BaBeO4Si (Cm) | r2SCAN meta-GGA | electronic permittivity 2.82 | lowest optical vibration at Γ 59 cm⁻¹ | highest vibration at Γ, with the longitudinal shift 1064 cm⁻¹ | mean frequency of the polar vibrations 127 cm⁻¹
BaF6Pb2 (I4/mmm) | r2SCAN meta-GGA | electronic permittivity 2.86